Calculated properties

Li2InGaSe4 in I-4 by MACE-MPA-0 (machine-learned potential) -> Voigt–Reuss–Hill shear modulus 16.86 GPa, aggregate Young's modulus Y (VRH) 42.86 GPa, elastic constant C11 42.81 GPa, elastic constant C12 19.54 GPa, elastic constant C13 27.33 GPa, elastic constant C33 51.57 GPa